Q: What does HSE06 give for the (001) surface of MgCd4Te5 in I-4m2 (ending in half a plane of Cd over Te, Cd, Te and Mg, from the bulk band edges)?
A: The CBM depth below vacuum is 3.74 eV.

Q: What does r2SCAN+rVV10 give for CdHg₂MgTe₄(110) surface in I4̄2m (outermost layer Hg₂Te₂, subsurface MgCdTe₂, from the bulk band edges)?
A: The CBM depth below vacuum is 4.81 eV.

Q: What does HSE06 give for O₆Se₂Sn(102̄) surface in P2₁/c (outermost layer O, subsurface O and O, from the bulk band edges)?
A: The CBM depth below vacuum is 4.68 eV.

Q: What does r2SCAN+rVV10 give for the (11-1) surface of Cs3NaPt2(CN)8·3H2O in C2/c (ending in N over C, NH, Cs (out of CsC), C, H, Pt (out of PtN), half a plane of C2O2, N (out of PtN), C (out of CsC), Cs, N and H, from the bulk band edges)?
A: The CBM depth below vacuum is 3.64 eV.